Within r2SCANh, AcCuOS (space group P4/nmm, tetragonal) is found to have a net magnetic moment μ of 0.00 μB per atom.

Within r2SCAN, Ti₂Mn₂BeZn (space group C2/m, monoclinic) is found to have a net magnetic moment μ of 0.59 μB per atom.